{"compound": "Ta5CN4", "space_group": "#166", "method": "LDA (VWN)", "density of states within about 0.2 eV of the Fermi energy [states/eV per atom]": 0.360}
{"compound": "PuRu", "space_group": "#221", "system": "ε_[110] = +2.4%, uniaxial", "method": "r²SCAN", "remark": "doubtful", "density of states within about 0.2 eV of the Fermi energy [states/eV per atom]": 1.581, "mean Fermi velocity ⟨vF⟩ [10⁵ m/s]": 2.204, "spin polarization near the Fermi level [%]": 67.89, "largest atomic spin magnetic moment [μB]": 4.637, "energy difference ΔE with respect to the unstrained lattice [meV per atom]": 2.152, "applied uniaxial stress (σ > 0 for tension) [GPa]": 1.621}
{"compound": "La2BiO2", "space_group": "I4/mmm", "method": "PBEsol+SOC", "density of states within about 0.2 eV of the Fermi energy [states/eV per atom]": 0.171}
{"compound": "In4As", "space_group": "P-3m1", "method": "PBEsol", "density of states within about 0.2 eV of the Fermi energy [states/eV per atom]": 0.447}
{"compound": "Ti3Pt4", "space_group": "#139", "system": "constrained to the Ti3Cu4 lattice", "method": "rMS-RPBEl", "density of states within about 0.2 eV of the Fermi energy [states/eV per atom]": 0.750}
{"compound": "VMo5", "space_group": "#65", "method": "r²SCAN+rVV10", "density of states within about 0.2 eV of the Fermi energy [states/eV per atom]": 0.497}
{"compound": "Li2NbF6", "space_group": "#149", "method": "MS-B86bl", "density of states within about 0.2 eV of the Fermi energy [states/eV per atom]": 1.136}
{"compound": "WSi3C4", "space_group": "#160", "method": "LDA", "density of states within about 0.2 eV of the Fermi energy [states/eV per atom]": 0.215}
{"compound": "PtAg3", "space_group": "#221", "system": "at 12 GPa", "method": "M11-L", "remark": "doubtful: the k-mesh, or the interpolation on it, may be too coarse", "density of states within about 0.2 eV of the Fermi energy [states/eV per atom]": 0.224, "mean Fermi velocity ⟨vF⟩ [10⁵ m/s]": 10.54}
{"compound": "Ru2CuNiAl4", "space_group": "#99", "method": "LDA", "density of states within about 0.2 eV of the Fermi energy [states/eV per atom]": 0.541}
{"compound": "WPdNi2Ge2", "space_group": "#99", "system": "strained +2.25% in shear between [110] and [001]", "method": "LDA", "density of states within about 0.2 eV of the Fermi energy [states/eV per atom]": 0.765}
{"compound": "Au2Ge", "space_group": "#225", "method": "OFR2", "density of states within about 0.2 eV of the Fermi energy [states/eV per atom]": 0.389, "mean Fermi velocity ⟨vF⟩ [10⁵ m/s]": 10.42}
{"compound": "U2TlSe6", "space_group": "#71", "method": "OFR2", "density of states within about 0.2 eV of the Fermi energy [states/eV per atom]": 0.836, "spin polarization near the Fermi level [%]": 87.86, "largest atomic spin magnetic moment [μB]": 1.853}
{"compound": "Pb2Ge3C", "space_group": "#8", "method": "mTASK", "density of states within about 0.2 eV of the Fermi energy [states/eV per atom]": 0.098}
{"compound": "TaCo5Zn4", "space_group": "#123", "system": "constrained to the TaPd5Zn4 lattice", "method": "r²SCAN", "density of states within about 0.2 eV of the Fermi energy [states/eV per atom]": 0.599, "spin polarization near the Fermi level [%]": -19.84, "largest atomic spin magnetic moment [μB]": 1.747}
{"compound": "WAs2", "space_group": "#36", "system": "[001] axis strained by -1.5%, remaining dimensions unchanged", "method": "LDA", "density of states within about 0.2 eV of the Fermi energy [states/eV per atom]": 0.214}
{"compound": "Rh", "space_group": "Fm-3m", "method": "r²SCAN-L", "density of states within about 0.2 eV of the Fermi energy [states/eV per atom]": 1.395, "mean Fermi velocity ⟨vF⟩ [10⁵ m/s]": 5.792}
{"compound": "Ti3Mo4", "space_group": "#139", "system": "+1.6% (001) biaxial strain", "method": "HSEsol", "density of states within about 0.2 eV of the Fermi energy [states/eV per atom]": 0.741, "energy difference ΔE with respect to the unstrained lattice [meV per atom]": 8.390, "mean biaxial stress (tension positive) [GPa]": 5.525}
{"compound": "Hg4SnSe2Te3", "space_group": "#160", "method": "rSCAN", "density of states within about 0.2 eV of the Fermi energy [states/eV per atom]": 0.266}
{"compound": "CoPtNi2Si4", "space_group": "#107", "system": "-1.2% (001) biaxial strain", "method": "PBEsol", "density of states within about 0.2 eV of the Fermi energy [states/eV per atom]": 0.338, "energy difference ΔE with respect to the unstrained lattice [meV per atom]": 3.292, "mean biaxial stress (tension positive) [GPa]": -3.799}
{"compound": "BaIrSiO6", "space_group": "P312", "system": "+6.75% shear strain between [0001] and [11-20]", "method": "LDA", "density of states within about 0.2 eV of the Fermi energy [states/eV per atom]": 0.761, "spin polarization near the Fermi level [%]": 13.91, "largest atomic spin magnetic moment [μB]": 0.333}
{"compound": "ε-Ti2N", "space_group": "P42/mnm", "system": "+1.5% shear strain between [110] and [001]", "method": "HSE06", "density of states within about 0.2 eV of the Fermi energy [states/eV per atom]": 0.356, "energy difference ΔE with respect to the unstrained lattice [meV per atom]": 1.437, "shearing stress (τ) [GPa]": 2.527}
{"compound": "Bi5SiS4", "space_group": "#87", "method": "PBEsol", "density of states within about 0.2 eV of the Fermi energy [states/eV per atom]": 0.583}
{"compound": "PbHgSe2", "space_group": "#38", "system": "at 4 GPa", "method": "SCAN", "density of states within about 0.2 eV of the Fermi energy [states/eV per atom]": 0.276, "mean Fermi velocity ⟨vF⟩ [10⁵ m/s]": 4.855}
{"compound": "RhCo", "space_group": "#221", "method": "vdW-DF-cx", "density of states within about 0.2 eV of the Fermi energy [states/eV per atom]": 1.737, "mean Fermi velocity ⟨vF⟩ [10⁵ m/s]": 2.771, "spin polarization near the Fermi level [%]": -52.03, "largest atomic spin magnetic moment [μB]": 1.977}
{"compound": "La2AgGa", "space_group": "Fm-3m", "method": "HSE06", "density of states within about 0.2 eV of the Fermi energy [states/eV per atom]": 0.695, "mean Fermi velocity ⟨vF⟩ [10⁵ m/s]": 2.712, "GH [GPa]": 23.07, "Hill Young's modulus EH [GPa]": 60.33, "C11 [GPa]": 75.16, "C12 [GPa]": 40.86}
{"compound": "Hf2TaSe6", "space_group": "#148", "system": "-0.8% (0001) biaxial strain", "method": "OFR2", "density of states within about 0.2 eV of the Fermi energy [states/eV per atom]": 0.398}
{"compound": "Ti3Cr2", "space_group": "R-3m", "method": "r²SCAN", "density of states within about 0.2 eV of the Fermi energy [states/eV per atom]": 0.779}
{"compound": "MoRuCo", "space_group": "#38", "system": "+0.5% (001) biaxial strain", "method": "MGGAC", "density of states within about 0.2 eV of the Fermi energy [states/eV per atom]": 0.924}
{"compound": "CeIrAl4Ga2", "space_group": "P4/mmm", "method": "PBEsol+SOC", "density of states within about 0.2 eV of the Fermi energy [states/eV per atom]": 1.242}
{"compound": "Nb6FeRu", "space_group": "Pm-3", "method": "LDA", "density of states within about 0.2 eV of the Fermi energy [states/eV per atom]": 0.785}
{"compound": "VPt", "space_group": "#129", "system": "constrained to the VNi lattice", "method": "AM05", "density of states within about 0.2 eV of the Fermi energy [states/eV per atom]": 0.720, "mean Fermi velocity ⟨vF⟩ [10⁵ m/s]": 3.608}